Calculated properties

Q: What does r2SCAN+rVV10 give for OsTi$_{2}$ (space group I4/mmm)?
A: The volumetric mass density is 10.42 g/cc, the formation energy with respect to competing phases is 39 meV per atom, the cohesive energy E$_{c}$ is 6.66 eV/atom and the DOS(E$_{F}$) is 1.02 per eV per atom.

Task: estimate the PBE result for B$_{4}$Ir$_{3}$OsTm$_{2}$ (space group C2).
Answer: volumetric mass density 13.08 g/cc, formation energy with respect to competing phases 11 meV per atom and DOS(E$_{F}$) 0.41 per eV per atom

Task: estimate the r2SCAN result for Na3B4N5 (space group P-6).
Answer: volumetric mass density 1.92 g/cc, formation energy with respect to competing phases 101 meV per atom and cohesive energy E$_{c}$ 5.24 eV/atom

Q: What does r2SCAN give for FeOs$_{2}$Si (space group Fm$\bar{3}$m)?
A: The volumetric mass density is 14.94 g/cc, the formation energy with respect to competing phases is 39 meV per atom, the cohesive energy E$_{c}$ is 6.56 eV/atom and the DOS(E$_{F}$) is 0.55 per eV per atom.

Q: What does PBE give for ZrTi2W2 (space group I4/mmm)?
A: The volumetric mass density is 10.35 g/cc, the formation energy with respect to competing phases is 102 meV per atom, the cohesive energy E$_{c}$ is 6.70 eV/atom and the DOS(E$_{F}$) is 1.18 per eV per atom.

Q: What does r2SCAN+rVV10 give for PbHfCl6 (space group Amm2)?
A: The volumetric mass density is 5.26 g/cc, the formation energy with respect to competing phases is 145 meV per atom and the cohesive energy E$_{c}$ is 3.97 eV/atom.

Q: What does r2SCAN give for Ni$_{4}$PdPt (space group Amm2)?
A: The volumetric mass density is 12.14 g/cc, the formation energy with respect to competing phases is 30 meV per atom, the cohesive energy E$_{c}$ is 4.77 eV/atom and the DOS(E$_{F}$) is 1.24 per eV per atom.

Q: What does PBE give for CaTaO2N (space group Pmc21, no. 26)?
A: The volumetric mass density is 7.07 g/cc, the formation energy with respect to competing phases is 12 meV per atom and the cohesive energy E$_{c}$ is 6.71 eV/atom.

Task: estimate the r2SCAN+rVV10 result for Se$_{3}$Ta$_{2}$Te (space group P3m1).
Answer: volumetric mass density 8.48 g/cc, formation energy with respect to competing phases 19 meV per atom, cohesive energy E$_{c}$ 5.29 eV/atom and DOS(E$_{F}$) 0.40 per eV per atom

Q: What does r2SCAN give for MgVO3 (space group R-3)?
A: The volumetric mass density is 4.10 g/cc, the formation energy with respect to competing phases is 24 meV per atom and the cohesive energy E$_{c}$ is 5.77 eV/atom.

Q: What does vdW-DF-cx give for Te$_{3}$Zr (space group P2$_{1}$/m)?
A: The volumetric mass density is 6.94 g/cc, the formation energy with respect to competing phases is -33 meV per atom and the DOS(E$_{F}$) is 0.31 per eV per atom.
In the lab, it shows a density of 6970 kg/m³, or 6.97 g/cm³.

Q: What does r2SCAN give for In$_{8}$RhSc$_{2}$ (space group P4/mmm)?
A: The volumetric mass density is 7.59 g/cc, the formation energy with respect to competing phases is -1 meV per atom, the cohesive energy E$_{c}$ is 3.41 eV/atom and the DOS(E$_{F}$) is 0.35 per eV per atom.